With vdW-DF3-opt1, we obtain for a (001)-oriented Ti2V3C4 surface [C2/m, No. 12] (19.0 Å thick layer) a density of states within about 0.2 eV of the Fermi energy of 0.583 states/eV per atom.